compound  space group  case  functional  electron affinity [eV]
triclinic BiInI2Br4  P1, #1  2D slab, 3 layers  rVV10  4.78
orthorhombic MgGeN2  Pna21  (100) surface, 13.7 Å film  DFT (LDA)  3.64
orthorhombic HInO2(100)  Pmn2_1, #31  10.0 Å film  PBE0@PBE  4.15
claudetite (As2O3)  P2_1/c, #14  2D slab, 2 layers  PBE+D3(BJ)  2.03
rhombohedral Sc2Te3  R-3m, #166  2D slab, 1 layer  PBE+D2  4.76
tetradymite-type Sb2SeTe2  -  2D slab, 2 layers  HSE03  4.35
MgGeO3  C2/m  (001) surface, 12.5 Å film  DFT (LDA)  4.25
Mo3Se2S4  -  2D slab  DFT-PBE  4.12